Computed values

Task: estimate the DFT (r2SCAN) result for Ca2CdPSb (Cmc21).
Answer: volume per atom 27 A^3/atom

Task: estimate the MACE-MPA-0 (machine-learned potential) result for NiPtAl4 (P4/mmm).
Answer: volume per atom 16 A^3/atom

Task: estimate the PET-MAD-S 1.6 (machine-learned potential) result for Mg2CdY3Cu3 (Amm2).
Answer: volume per atom 21 A^3/atom

Q: What does DFT-PBEsol give for Sr2Bi2O2Te3 (C2/m)?
A: The volume per atom is 27 A^3/atom.